Calculated properties

Within r2SCAN+SOC, orthorhombic Ba2Y(CO3)2F3 in Pbcn is found to have a valence spin splitting of 0.00 meV, a valence spin splitting coefficient α of 0.00 eV Å, a conduction spin splitting of 0.00 meV and a conduction spin splitting coefficient α of 0.00 eV Å.

Within r2SCAN, YCoIrGe2 in I-4m2 is found to have an electrons per atom (filled shells, Ge 4s) of 1.3, a band centre from the Fermi level (filled shells, Ge 4s) of -9.89 eV, an electrons per atom (filled shells, Ge 4p) of 3.0 and a band centre from the Fermi level (filled shells, Ge 4p) of -4.14 eV.